First-principles data

* amorphous InGaZnO4 of low density (5.53 g/cm³), In atom (with a share of the trapped electrons; neighbours O at 2.10, 2.20, 2.20 and 2.41 Å; nearest metal Zn at 2.58 Å; 4.55 Å from the defect) at interstitial H (charge -1; as a hydroxyl; nearest metals Zn at 2.4 Å, Zn at 2.5 Å, Zn at 2.7 Å, In at 3.2 Å and Ga at 3.3 Å): r2SCAN ΔSCF (remark: not checked against measurements; a learned potential made the glass; it may ionize in a larger cell; metals trap two of the electrons, and in HSE06 such forms are almost never as stable as charge +1; includes a lasting rearrangement of the glass; without the cell's charged background, about 0.2 eV higher per unit of positive charge) In 3d chemical shift in binding energy, referenced to the average of all In sites in the defect-free film -0.65 eV